r2SCAN with semicore states predicts that an O atom (bonded to 2 In and 1 Zn at 1.88 to 2.10 Å) in am-InGaZnO$_4$ (pristine, quenched model 3) (remark: such values missed their lab check; a learned potential made the glass) has a ¹⁷O quadrupole coupling C_Q (eQV_zz/h) of 5.02 MHz.